Computed values

When a Pm-3m VRh3 (111)/Pnnm RuAs2 (010) junction is calculated with r²SCAN+rVV10 (remark: this method failed a lab check: work of separation), the work of separation is 3.02 J/m². When Fm-3m PrH2(111) on P-3m1 MgBr2(0001), fit 2 is calculated with r²SCAN+rVV10, the shortest nearest-neighbour distance across the interface is 2.93 Å and the interface dipole (ID) is 0.452 eV. Experimentally, the interface of Ge with AlAs has a valence band offset of 0.93 eV (Ge's edge is the higher, 300 K). We ran HSE06 + SOC on AlAs/Ge on GaAs(110) and found that its Ev(AlAs) - Ev(Ge) is -1.26 eV, its calculated Eg(AlAs) is 1.97 eV and its calculated Eg(Ge) is 0.711 eV. When monolayer antimonene on TiS2 is calculated with r²SCAN+rVV10, the unrelaxed separation energy per unit area is 0.270 J/m², the interface distance d is 3.32 Å, the work function Φ of the contact is 5.94 eV and the vacuum level shift on adding the 2D layer is -0.836 eV. We ran r²SCAN+rVV10 on 1L-BiOI contacted by ZrSiTe and found that its unrelaxed separation energy per unit area is 0.226 J/m², its interface distance d is 3.74 Å, its work function Φ of the contact is 4.91 eV and its vacuum level shift on adding the 2D layer is -0.0297 eV. When I41/amd Sn (101) deposited on Ia-3 Dy2O3 (110) is calculated with r²SCAN+rVV10 with HSE06 band edges (remark: this method failed a lab check: a barrier's change between two metals on one substrate; 4f levels left out), the barrier height ΦBn is 1.68 eV and the barrier height ΦBp is 3.81 eV. When P6/mmm NbAu2(11-20) on Fm-3m PbS(100) is calculated with r²SCAN+rVV10, the shortest nearest-neighbour distance across the interface is 2.39 Å and the interface dipole (ID) is 0.797 eV. We ran r²SCAN+rVV10 on a R-3m Bi3Se4 (0001)/R-3m TlSbTe2 (0001) junction (remark: this method failed a lab check: work of separation) and found that its work of separation is 0.349 J/m².